Calculated properties

AuCu3-type YPd3
functional: SCAN
calculated VBM–CBM gap: 0.00 eV
experiment: band gap 0 eV (a metal, no gap)

PbGeSi (P-3m1, trigonal), (0001)-plane biaxial strain: +2.4%
functional: SCAN
DOS within ~0.2 eV of E_F: 0.480 states/eV per atom

Sn7S6Se (R-3, rhombohedral)
functional: PET-MAD-S 1.6 (machine-learned potential)
K_0: 32 GPa

Lu6UO12 (R-3, rhombohedral)
functional: PBEsol+U
atomic volume: 13.2 A^3/atom

Sn2Pb2SeTe3 (I4/mmm, tetragonal)
functional: GGA-PBEsol
calculated VBM–CBM gap: 0.00 eV

4H-germanium carbide, -4.5% uniaxial deformation along [0001], cell otherwise fixed
functional: r²SCAN
harmonic mean of the directional hole effective masses: 0.385 m0
energy relative to the unstrained structure: 38.41 meV per atom
uniaxial stress σ (positive in tension): -23.78 GPa

ZrWMo2S8 (P-6m2, hexagonal)
functional: r2SCAN+D3(BJ)
atomic volume: 18.9 A^3/atom

VCo2Si (Fm-3m, cubic)
functional: PET-OMat-S (machine-learned potential)
single-crystal elastic constant C11: 218.0 GPa
single-crystal elastic constant C12: 228.5 GPa
single-crystal elastic constant C44: 120.9 GPa

Mn4FeIr3 (I4/mmm, tetragonal)
functional: r²SCAN
min. optical phonon freq. at Γ (imag. as negative): 108.9 cm^-1

ZrPdGe (Pnma, orthorhombic)
functional: PET-OMAD-S (machine-learned potential)
ΔH_f: -0.99 eV per atom

BNH5Br (Cmc2_1, orthorhombic)
functional: rev-vdW-DF2
median photon energy hν for optical transitions: 9.100 eV

TlGeS3 (P-31m, trigonal)
functional: PET-OMAD-S+D3(BJ) (machine-learned potential)
remark: without LO-TO splitting
highest Γ-point phonon frequency: 379 cm^-1